Computed values

At the transition-state theory on RPBE with r²SCAN+rVV10's prefactor level, one adsorbed Ge atom on an Pt(111) substrate (remark: the same calculation in r2SCAN+rVV10 missed its lab check on barriers) shows a k_hop per path along the easiest direction (T = 25 °C) of 3.4e+08 s⁻¹, a k_hop per path along the easiest direction (T = 100 °C) of 2.1e+09 s⁻¹, a k_hop per path along the easiest direction (T = 250 °C) of 1.6e+10 s⁻¹ and a k_hop per path along the easiest direction (T = 400 °C) of 5.1e+10 s⁻¹.
According to HISS, a regular Si-Si bond with added H and Cl near the interface of Si4O5N2 on Si(001) (1.0 Å into the Si from interface 1) (remark: one site in one model; one charge is only metastable; the defect moves or rebonds away from this site; its rebonding leaves an atom further out short of a bond; the same calculation in HSE06 missed its lab check) has an E(0/-1) − EV, with EV of Si of 2.42 eV.
At the r²SCAN level, the Ti-P pair (Ti on Mo's site and P on Mo's site) in Mo in Im-3m (108-site supercell, 3.03 Å apart, on lattice sites 3.15 Å apart, sharing 4 host neighbours) shows a shortest P-Mo interatomic distance of 2.69 Å and an off-center displacement of P of 0.07 Å.
At the HSE06 level, Zr_Al-Be_Al in aluminum nitride (AlN) (charge +1, spin 1/2, about C1 symmetry, nucleus: Al with 4 N at 1.87 to 1.90 Å, 1.89 Å from the atom with the most spin, the lower in isotropic coupling's size of 2 such) shows a ²⁷Al quadrupolar coupling constant of 5.13 MHz, an asymmetry parameter of the electric-field-gradient (EFG) tensor of 0.28, a N↑ − N↓ in the atom's Voronoi cell of -0.002 electrons, a local s-channel spin population (PAW-sphere projection) of -0.003 electrons, a l = 1 component of the spin population in the atom's PAW sphere of -0.005 electrons and a d-orbital spin population in the atom's PAW sphere of 0.004 electrons.
At the LDA level, a bilayer of PtSSe (S-Pt-Se from the bottom) on GaS in AbbA AcB stacking (sites lettered from the bottom, anions in capitals, strained to a common lattice) (remark: not checked against measurements) shows a ΔE vs. AbbA BaC stacking of 65.11 meV per unit cell, an interlayer spacing d (between the facing atomic planes) of 3.642 Å and an electrostatic potential jump from the vacuum below to the vacuum above of 602.2 mV.
At the r²SCAN+rVV10 level, antipolar o-ZrO2 (Pbca) (clamped to the polar phase's (011) plane at -3% biaxial strain, in its own lowest orientation) (remark: not checked against measurements) shows a pseudocubic short-axis length of 5.047 Å, a length of the middle pseudocubic axis of 5.070 Å and a longest pseudocubic lattice constant of 5.113 Å.
At the RPBE//r²SCAN+rVV10 level, the removal of one surface atom as ZrF(g) on F-adsorbed ZrN(100) (θ = 14.3 F/nm², initially adsorbate-free surface) (0.84 nm² cell) (remark: not checked against measurements; a rebuilt layer, which a real surface needn't reach; an upper bound; the slab may be too thin) shows a lowest-energy removal cost among the sites examined, any ligands taken off the surface of 7.14 eV.
According to ωB97M-V/SMD//B3LYP-D4, the second transition state in the aqueous oxidation of the Si-H bond of SiH-H on an edge of a ten-atom cage cut from silicon and capped with H, as on a (100) face (a cluster model of silicon) by H2O2 with NH3 (3 further explicit waters, etchant at 1 mol/L, its parts already together, multistep oxidation; at this point: H-O forms, Si-H breaks, O-O breaks and H transfer) (remark: probably too high, as this functional overestimates saddles with a long O-O bond) has a WBI of the Si–H bond to the leaving group of 0.56, an IAO charge on the central Si atom of 0.58 e and a leaving H atom charge (IAO) of -0.12 e.
According to ωB97M-V/C-PCM//B3LYP-D4, the aqueous cleavage of the Si-N bond of Si(NHSiH3)2F-NHSiH3 (a cluster model of silicon nitride) by acetic acid (3 further explicit waters, etchant at 1 mol/L, associative path) (remark: this method missed its lab check; the change with temperature is unreliable; ωB97M-V's Si-N barriers are far below those from measured etch rates) has a lg(k/s⁻¹) per bond from Eyring theory at 80 °C and c(etchant) = 1 mol/L of 2.1.
According to HSE06, Ti_Ga-Ge_Ga in monoclinic Ga2O3 (charge +1, spin 1/2, on the Ga site with 4 O at a mean 1.84 Å and the Ga site with 6 O at a mean 2.00 Å, about C1 symmetry, nucleus: Ga with 4 O at 1.82 to 1.88 Å, 3.32 Å from the atom with the most spin) (remark: rough, as it's sensitive to the k-mesh; the isotropic part lacks core polarization) has a ⁶⁹Ga A-tensor eigenvalue of least magnitude of 42.9 MHz, a gallium-69 hyperfine parameter along the principal axis of second-strongest coupling of 43.3 MHz and a principal value of A(⁶⁹Ga) with the greatest magnitude of 47.1 MHz.
At the optB88-vdW on rev-vdW-DF2 geometries level, an ordered monolayer of the sulfonic acid C8H18O3S (R-SO3H → RSO3* + ½ H2, R = octyl) on adsorbate-free Ir(111) surface (remark: this kind of calculation missed its lab check) shows a packing density with the lowest energy per molecule among 3.93, 4.49 and 5.24 of 3.93 molecules/nm².
At the HSE06 on r²SCAN geometries level, an In atom (bonded to 5 O; to 6 O without the defect; 3.20 Å from the defect) at interstitial H (charge +1; as a hydroxyl; nearest metals Ga at 2.5 Å, In at 2.5 Å, In at 2.6 Å, In at 2.6 Å and In at 3.1 Å) in amorphous In-Ga oxide (In:Ga = 3:1) (remark: such values missed their lab check, which had only other elements; a learned potential made the glass) shows a ¹¹⁵In C_Q of 360 MHz.
At the HSE06 level, Ga on Si's site next to interstitial Li in α-quartz SiO2 in P3221 (charge -1, spin 1/2, about C1 symmetry, nucleus: O with 1 Si at 1.58 Å, 1 Li at 1.82 Å and 1 Ga at 2.01 Å, 2.01 Å from the atom with the most spin) (remark: this charge is never the stable one) shows a principal component of A(¹⁷O) with the smallest absolute value of -30.3 MHz, a ¹⁷O HFC principal value Aii (second largest in magnitude) of -30.5 MHz, a ¹⁷O principal hyperfine coupling constant (largest in magnitude) of -34.6 MHz and a core spin-polarisation contribution to A_iso(¹⁷O) of 0.25 MHz.
According to PBEsol ΔSCF on r²SCAN+rVV10 geometries, an F atom (in C5HF6O2; bonded to C, and to Ga of the surface) of reacted hexafluoroacetylacetone (enol) (split into C5HF6O2 (on Ga and N) and H (on N)) on clean (10-10) surface of GaN (coverage 1.01 per nm²) (remark: its lab check passed, but had no case like this; other products may be lower) has a F 1s binding energy (referenced to the vacuum level of the adsorbate-free surface, calibrated to one measured line) of 692.51 eV.
According to RPBE at r²SCAN's lattice, Mg_Si-B_Si in 4H-SiC (4H polytype, charge 0, C1 symmetry) (remark: the ground state's spin is unsure) has a length of the shortest B–C bond at the defect center of 1.666 Å.
According to r²SCAN+rVV10, ZrO2 (polar orthorhombic, No. 29) doped with Ge and Sn on 3.12% and 3.12% of the cation sites respectively (stress-free, one quasi-random Zr30GeSnO64 cell, uniform polarization reversal with oxygen crossing the cation planes, through Pbcm) has a transition-state volume per cation of 32.85 Å3 and a calculated electronic band gap (at the transition state) of 4.11 eV.